Within r2SCAN meta-GGA, neutral C in an interstitial position in TaP in I41md, No. 109 (36-atom cell, Ta-rich) (remark: doubtful) is found to have a formation energy E_f of 3.33 eV.